Computed values

| formula | space group | theory | volume [Å³/atom] |
|---|---|---|---|
| Ra3SrTe4 | Cmmm | DFT (r2SCAN) | 45.4 |